Computed values

compound  case  functional  total aluminum spin population [electrons]  total gallium spin population [electrons]  total nitrogen spin population [electrons]  total zirconium spin population [electrons]
AlN  Zr–Ga complex (Zr(Al)–Ga(Al)), charge state 0, total spin 1/2, point group approx. Cs  PBEsol on HSE06 geometries  0.21  0.02  0.25  0.52